Q: What does HSE give for Na2Pd3O7 [P-1, No. 2]?
A: The theoretical direct gap Eg^dir is 2.79 eV and the theoretical electronic band gap Eg with SOC included is 2.74 eV.

Q: What does HSE give for NH4NiWSe4 [P1, No. 1]?
A: The theoretical direct gap Eg^dir is 1.75 eV and the theoretical electronic band gap Eg with SOC included is 1.67 eV.

Task: estimate the HSE result for Li3Cr3GeO8 [R-3m, No. 166].
Answer: theoretical direct gap Eg^dir 5.05 eV

Task: estimate the HSE result for MgHF3 [P21/m].
Answer: theoretical direct gap Eg^dir 9.57 eV and theoretical electronic band gap Eg with SOC included 9.57 eV

Q: What does HSE give for C14H9IN4O2 [P21, No. 4]?
A: The theoretical direct gap Eg^dir is 2.66 eV, the theoretical electronic band gap Eg with SOC included is 2.60 eV and the theoretical direct band gap with SOC is 2.62 eV.

Q: What does HSE give for C15H18N2O2 [P1, No. 1]?
A: The theoretical direct gap Eg^dir is 3.60 eV and the theoretical electronic band gap Eg with SOC included is 3.60 eV.

Q: What does HSE give for KYCuBr6 [C2, No. 5]?
A: The theoretical direct gap Eg^dir is 2.32 eV.

Q: What does HSE give for C24H20Br2N2O4 [P-1, No. 2]?
A: The theoretical direct gap Eg^dir is 5.08 eV and the theoretical electronic band gap Eg with SOC included is 4.97 eV.

Q: What does r²SCAN give for Cd6GeO8 [Fm-3m, No. 225]?
A: The theoretical direct gap Eg^dir is 0.53 eV.

Q: What does r2SCAN+rVV10 give for YInS3 [P21/m, No. 11]?
A: The theoretical direct gap Eg^dir is 2.42 eV.

Q: What does r2SCAN+rVV10 give for C11H16O6 [P21, No. 4]?
A: The theoretical direct gap Eg^dir is 4.69 eV.

Task: estimate the r²SCAN result for Rb3(AsF6)Cl2 [C2/m, No. 12].
Answer: theoretical direct gap Eg^dir 4.04 eV